Calculated properties

NpCs3Cl6 (C2/m, #12), 237Np Mössbauer resonance by r2SCAN → isomer shift at Np nuclei (NpAl2 standard) 30 mm/s
PuNpNa2Cl8 (P2/m, #10), 237Np Mössbauer resonance by r2SCAN → isomer shift at Np nuclei (NpAl2 standard) 30 mm/s